First-principles data

The (10-10) surface of ZrNiAl in P-62m (11.8 Å film) was studied in r2SCAN, where its vacuum work function equals 3.7 eV.